| Compound | Functional | Remark | Result |
|---|---|---|---|
| silica/silicon (111) gate stack, graded model | r2SCAN with HSE06 band edges | the glass was annealed by switching bonds; this method missed its lab check | valence band offset E_v(Si) − E_v(SiO2) 3.49 eV; barrier from the valence band of Si to the conduction band of SiO2 3.68 eV |
| a-Ti0.9Y0.1O1.95/gallium nitride gate stack | r2SCAN with hybrid band edges | a learned potential made the glass; this method missed its lab check | valence band offset E_v(GaN) − E_v(Ti0.9Y0.1O1.95) 0.999 eV |